{"formula": "volume diffusion of fluorine in molybdenum", "xc": "DFT-PBEsol", "remark": "the same calculation in r2SCAN missed its lab check", "Q_d, including any defect formation [eV]": 0.65}
{"formula": "boron diffusion along the Σ=5 (001) twist boundary of face-centred cubic Ir", "xc": "DFT (r2SCAN)", "remark": "this method missed its lab check", "Q = E_f + E_m along [-130] (E_f = 0 if no defect must form) [eV]": 1.81}
{"formula": "Re diffusion along the coincidence interface of Rh(111) with Ti-terminated TiN(111)", "case": "matched at 16:13 surface cells, rotated by 13.9°, TiN strained by -0.4% and -0.4%", "xc": "DFT-PBEsol", "remark": "the same calculation in r2SCAN missed its lab check; an idealized interface; metastable, as the host can rebuild around the defect; not relaxed in its magnetic state", "Q = E_f + E_m along [-101] (E_f = 0 if no defect must form) [eV]": 4.40, "Q = E_f + E_m along [1-21] (E_f = 0 if no defect must form) [eV]": 4.40, "change in diffusion activation energy from bulk to boundary (direction of lowest activation energy) [eV]": -0.43, "ΔQ + E_seg for the direction of lowest activation energy, with ΔQ = Q_gb − Q_bulk [eV]": -0.25}
{"formula": "Cu diffusion along the coincidence interface of Ru(0001) with Ta-terminated WC-type TaN(0001)", "case": "matched at 16:13 surface cells, rotated by 13.9°, TaN strained by 2.2% and 2.2%", "xc": "RPBE", "remark": "the same calculation in r2SCAN missed its lab check; an idealized interface; metastable, as the host can rebuild around the defect", "Q = E_f + E_m along [2-1-10] (E_f = 0 if no defect must form) [eV]": 3.59, "Q = E_f + E_m along [01-10] (E_f = 0 if no defect must form) [eV]": 3.59, "change in diffusion activation energy from bulk to boundary (direction of lowest activation energy) [eV]": -0.85, "ΔQ + E_seg for the direction of lowest activation energy, with ΔQ = Q_gb − Q_bulk [eV]": -1.49}
{"formula": "grain boundary diffusion of Si along the Σ7 (321)[-111] symmetric tilt boundary in fcc Rh", "xc": "DFT-PBEsol", "remark": "the same calculation in r2SCAN missed its lab check", "Q = E_f + E_m along [-111] (E_f = 0 if no defect must form) [eV]": 2.25, "Q = E_f + E_m along [1-45] (E_f = 0 if no defect must form) [eV]": 2.47}
{"formula": "Sn diffusion along the coincidence interface of Cu(111) with β-Si3N4(0001)", "case": "matched at 9:1 surface cells, rotated by 0°, Si3N4 strained by -0.3% and -0.3%", "xc": "DFT (r2SCAN)", "remark": "this method missed its lab check; an idealized interface", "Q = E_f + E_m along [-101] (E_f = 0 if no defect must form) [eV]": 1.66, "Q = E_f + E_m along [1-21] (E_f = 0 if no defect must form) [eV]": 1.66}
{"formula": "copper diffusion along the (10-11)[1-210] symmetric tilt grain boundary in hexagonal close-packed ruthenium", "xc": "RPBE", "remark": "the same calculation in r2SCAN missed its lab check", "Q = E_f + E_m along [1-210] (E_f = 0 if no defect must form) [eV]": 3.58, "Q = E_f + E_m along [10-1-2] (E_f = 0 if no defect must form) [eV]": 4.18, "change in diffusion activation energy from bulk to boundary (direction of lowest activation energy) [eV]": -0.85, "ΔQ + E_seg for the direction of lowest activation energy, with ΔQ = Q_gb − Q_bulk [eV]": -1.32}
{"formula": "Zn diffusion along the coincidence interface of Cu(111) with N-terminated WC-type TaN(0001)", "case": "matched at 4:3 surface cells, rotated by 30°, TaN strained by -0.6% and -0.6%", "xc": "DFT-PBEsol", "remark": "the same calculation in r2SCAN missed its lab check; an idealized interface", "Q = E_f + E_m along [-101] (E_f = 0 if no defect must form) [eV]": 0.97, "Q = E_f + E_m along [1-21] (E_f = 0 if no defect must form) [eV]": 0.97, "change in diffusion activation energy from bulk to boundary (direction of lowest activation energy) [eV]": -1.04, "ΔQ + E_seg for the direction of lowest activation energy, with ΔQ = Q_gb − Q_bulk [eV]": -1.08}